r²SCAN run on monoclinic hafnium oxide, complex of F on the O site and an O-site vacancy, first O site 3-coordinate by Hf, mean 2.08 Å, second O site 3-coordinate by Hf, mean 2.08 Å, spin-only moments 0 μB (charge +3) and 1 μB (charge +2) (remark: the pair isn't bound at some charges; such values missed their lab check) finished: emission width at 0 K (electron capture at charge +3) = 0.49 eV
r²SCAN run on β-silicon nitride (space group No. 176), Au interstitial, μ_tot(q = 0) = 1 μB, μ_tot(q = -1) = 0 μB (remark: such values missed their lab check) finished: emission width at 0 K (electron capture at charge 0) = 0.59 eV, emission width at 0 K (hole capture at charge -1) = 0.57 eV
HISS run on 4H-silicon carbide, Ir interstitial, μ_tot(q = +3) = 0 μB, μ_tot(q = +2) = 1 μB (remark: one charge is never the lowest (negative U); such values missed their lab check) finished: emission width at 0 K (electron capture at charge +3) = 0.35 eV, emission width at 0 K (hole capture at charge +2) = 0.47 eV
r²SCAN run on diamond cubic Si (space group Fd-3m), interstitial Nb, net spin 1 μB at charge 0 and 0 μB at charge -1 (remark: such values missed their lab check) finished: emission width at 0 K (hole capture at charge -1) = 0.10 eV